First-principles data

| formula | space group | system | functional | remark | result |
|---|---|---|---|---|---|
| reaction MoCp(CO)2(NO)* + H* → Mo(CO)2(NO)* + CpH* on Mo(110) | - | - | optB88-vdW//rev-vdW-DF2 | this method puts whole depositions too far uphill | energy of reaction with all species adsorbed separately 0.96 eV |
| Au-rich antiphase boundary on (1 1 1) with displacement vector 1/2[1 0 0] in fluorite AuAl2 | - | - | r2SCAN meta-GGA | not checked against measurements | E_APB with the Al chemical potential fixed at its elemental value 0.887 J/m² |
| wurtzite GaN | P63mc | interstitial N, net spin 1 μB at charge +2 and 2 μB at charge +1 | r2SCAN meta-GGA | one charge would lose its carrier to a band; this method missed its lab check | (+2/+1) level relative to the valence band maximum -0.15 eV; (+2/+1) level's depth below the conduction band minimum 2.52 eV |
| alpha-quartz silica | P3221 | point defect Ge(Si), charge -1, spin 1/2, about C1 symmetry, nucleus: Si with 4 O at 1.58 to 1.63 Å, 3.22 Å from the atom with the most spin | DD-PBE0 on HSE06 geometries | a lower, rearranged state exists | spin-up minus spin-down electron count in the atom's Voronoi cell 0.004 electrons |
| H2O2/O-terminated TiN(111), O filling the next N layer, one in three O bearing H | - | coverage 1.08 per nm², reacted: split into 2 × OH (on Ti), 1 O-O bond opened | vdW-DF2 | not checked against measurements; an idealized termination; other products may be lower | energy of reactive adsorption from the gas phase, negative for exothermic adsorption -5.47 eV |
| RhCl(PF3)2 adsorbate on Rh(211) | - | - | rev-vdW-DF2 | this method missed its lab check; a bond is so stretched that an adsorbate may be little more than its pieces; some starts fell apart, so it may be short-lived | adsorption energy E_ads (negative = bound) -4.24 eV; formation energy referenced to solid Rh and gas-phase HCl, HF, PH3 and H2 -6.93 eV |
| isolated neutral Ga–Kr atom pair | - | CM-frame energies, classical scattering off the repulsive wall of the lowest electronic state found | scalar-relativistic Hartree-Fock | not checked against measurements | diffusion cross section at 100 eV 4.22 Å²; diffusion cross section at 300 eV 2.51 Å²; diffusion cross section at 1000 eV 1.39 Å²; diffusion cross section at 3000 eV 0.723 Å² |
| free-standing (-111) slab of monoclinic (P21/c) HfO2 with 5 cation layers | - | O → 2 F substitution, 1 per 44 Å² on each side | one-shot HSE06 on r2SCAN+rVV10 orbitals and geometries | this method missed its lab check; the k-mesh can miss a band edge | ionisation energy I from bulk Ev (mean of top and bottom faces) 8.14 eV |